| crystal | symmetry | theory | formation energy [eV atom⁻¹] |
|---|---|---|---|
| orthorhombic Mo3B2 | Cmmm | DFT-PBEsol | -0.42 |